| Compound | Symmetry | System | Theory | Result |
|---|---|---|---|---|
| ZnBeSe2 | Pna2_1, No. 33 | - | r2SCAN+rVV10 | formation energy per atom -0.87 eV atom⁻¹ |
| Ac3IrC4 | C2/m, No. 12 | - | r2SCAN+rVV10 | formation energy per atom -0.32 eV atom⁻¹ |
| dolomite calcium magnesium dicarbonate | - | - | r2SCAN+U | theoretical minimum vertical gap between the valence and conduction bands 6.24 eV |
| Ba3Ta4O12 | I4/mmm, No. 139 | - | r2SCAN | total magnetic moment per atom 0.00 μB/atom |
| Nb3C2As | P6_3/mmc, No. 194 | - | r2SCAN | G 114 GPa; elastic modulus (E) 292 GPa |
| LiB6C | Amm2, No. 38 | hydrogen interstitial | the study of a defect (r2SCAN+rVV10, against HSE06's band edges) | E_f(defect) at EF = (EV + EC)/2 for the most favorable chemical potentials 2.01 eV; ΔE_form(H_i, q = +1) at the VBM 0.98 eV |
| BiSb3S6 | P2_1/m, No. 11 | - | HSE06 | theoretical minimum vertical gap between the valence and conduction bands 1.63 eV |
| K2LaSb3O10 | P23 | - | r2SCAN | G 57 GPa; elastic modulus (E) 145 GPa |